Crystal; Space group; System; Theory; Result
Li2HgPdBr6; No. 1; -; r2SCAN+rVV10; "mercury electric field gradient (V_zz) -41.0 ×10²¹ V/m²; quadrupole asymmetry parameter for mercury 0.07; magnitude of C_Q(Hg) 383 MHz; Hg NQR frequency ν_NQR (highest line) 192 MHz"
V4Ru5Ir; No. 12; 193Ir Mössbauer spectroscopy; DFT-r2SCAN; "quadrupole splitting ΔE_Q of Ir -1.99 mm/s; iridium electric field gradient (V_zz) -12.4 ×10²¹ V/m²; quadrupole asymmetry parameter for iridium 0.52"
InIrO4; No. 109; -; DFT-r2SCAN; lowest magnon velocity 25 km/s
Ti8IrPd3; No. 123; 193Ir Mössbauer spectroscopy; DFT-r2SCAN; "quadrupole splitting ΔE_Q of Ir -2.20 mm/s; iridium electric field gradient (V_zz) -14.3 ×10²¹ V/m²; quadrupole asymmetry parameter for iridium 0.00"
Sr5MgZn2; No. 140; -; DFT-r2SCAN; "intraband plasma frequency 1.70 eV; root-mean-square Fermi velocity 2.10 ×10⁵ m/s; product of resistivity and mean free path 38.8 ×10⁻¹⁶ Ω m²; lowest Drude plasma frequency 1.45 eV; highest plasma frequency ω_p in any direction 1.81 eV; ρ_0λ along the best axis 34.7 ×10⁻¹⁶ Ω m²"
Sc3IrIn2Al3; No. 189; -; DFT-r2SCAN; "magnitude of C_Q(Ir) 230 MHz; Ir NQR frequency ν_NQR (highest line) 115 MHz"
YbPb; P4/mmm; -; DFT-r2SCAN; "relative increase in electrical resistivity with temperature at room temperature 0.34 % per K; 77 K resistivity 3.5 μΩ cm; electrical resistivity ρ at room temperature of a 8 nm wire oriented along the most favourable of the three axes 19 μΩ cm; current-weighted carrier mean free path ℓ (300 K) 9.7 nm; Drude relaxation time at room temperature 13 fs; Wiedemann–Franz electronic thermal conductivity at room temperature 49 W/m-K"
In2(HPO3)3; No. 176; at 300 K; DFT-r2SCAN; "κ_lat (a axis) 1.1 W/m-K; lattice thermal conductivity along the b axis 1.1 W/m-K; c-axis phonon thermal conductivity k_ph 4.8 W/m-K"